Calculated properties

| formula | system | functional | remark | base-10 logarithm of the uptake rate on Mo(110) relative to SiO₂ at 150 °C |
|---|---|---|---|---|
| bare Mo(110) as against amorphous SiO₂ with 4.1 × 10¹⁴ OH/cm² | initial uptake of tricarbonyl(trimethylenemethane)ruthenium after the inhibitor aniline (100 Pa; a layer with a one-molecule gap in each cell wherever it stays), p_precursor = 10 Pa | transition-state theory on rev-vdW-DF2//r2SCAN+rVV10 (no better than guessing on published processes) | this method missed its lab check on sticking probabilities; first steps on ideal surfaces, not a film's selectivity; one patch of a glass that a learned potential made; the reference surface relaxed to a lower form; the slab has a lower form; this approach missed its lab check on selectivity; uptake on Mo(110) may be too high | 8.7 |